With r2SCAN, we obtain for Mg substituting for Au in CaAuBi [Cmc21] (1 in 8) an average distance from the impurity site to the 7 nearest atoms of 3.118 angstrom.